When Fm-3m BaF2(111) on Pc Ag2ZnSiS4(010) is calculated with r2SCAN+rVV10 with HSE06 band edges, the E<sub>v</sub>(BaF<sub>2</sub>) - E<sub>v</sub>(Ag<sub>2</sub>ZnSiS<sub>4</sub>) is -3.37 eV and the E<sub>c</sub>(BaF<sub>2</sub>) - E<sub>c</sub>(Ag<sub>2</sub>ZnSiS<sub>4</sub>) is 2.48 eV.

We ran r2SCAN+rVV10 with HSE06 band edges on MgCl<sub>2</sub> (0001) on top of AuI (001) and found that its E<sub>v</sub>(MgCl<sub>2</sub>) - E<sub>v</sub>(AuI) is -3.78 eV and its E<sub>c</sub>(MgCl<sub>2</sub>) - E<sub>c</sub>(AuI) is 1.12 eV.

When P63/mmc BN(0001) on R3m ZrCl2(0001), fit 2 is calculated with r2SCAN+rVV10 with HSE06 band edges, the E<sub>v</sub>(BN) - E<sub>v</sub>(ZrCl<sub>2</sub>) is -2.22 eV and the E<sub>c</sub>(BN) - E<sub>c</sub>(ZrCl<sub>2</sub>) is 1.93 eV.

When RbCl (110) on top of CuGaS<sub>2</sub> (110) is calculated with r2SCAN+rVV10 with HSE06 band edges, the E<sub>v</sub>(RbCl) - E<sub>v</sub>(CuGaS<sub>2</sub>) is -2.82 eV and the E<sub>c</sub>(RbCl) - E<sub>c</sub>(CuGaS<sub>2</sub>) is 1.29 eV.

When NaF (100) on top of InGaO<sub>3</sub> (10-12) is calculated with r2SCAN+rVV10 with HSE06 band edges, the E<sub>v</sub>(NaF) - E<sub>v</sub>(InGaO<sub>3</sub>) is -2.77 eV and the E<sub>c</sub>(NaF) - E<sub>c</sub>(InGaO<sub>3</sub>) is 2.77 eV.

When NaBr (100) on top of BaSnO<sub>3</sub> (100) is calculated with r2SCAN+rVV10 with HSE06 band edges, the E<sub>v</sub>(NaBr) - E<sub>v</sub>(BaSnO<sub>3</sub>) is 0.715 eV and the E<sub>c</sub>(NaBr) - E<sub>c</sub>(BaSnO<sub>3</sub>) is 3.47 eV.

We ran r2SCAN+rVV10 with HSE06 band edges on ZrGeO<sub>4</sub> (001) on top of Pb<sub>3</sub>O<sub>4</sub> (100) and found that its E<sub>v</sub>(ZrGeO<sub>4</sub>) - E<sub>v</sub>(Pb<sub>3</sub>O<sub>4</sub>) is -1.52 eV and its E<sub>c</sub>(ZrGeO<sub>4</sub>) - E<sub>c</sub>(Pb<sub>3</sub>O<sub>4</sub>) is 2.56 eV.

We ran r2SCAN+rVV10 with HSE06 band edges on CaMnO<sub>3</sub> (010) on top of SrMnO<sub>3</sub> (100) and found that its E<sub>v</sub>(CaMnO<sub>3</sub>) - E<sub>v</sub>(SrMnO<sub>3</sub>) is -0.236 eV and its E<sub>c</sub>(CaMnO<sub>3</sub>) - E<sub>c</sub>(SrMnO<sub>3</sub>) is -0.276 eV.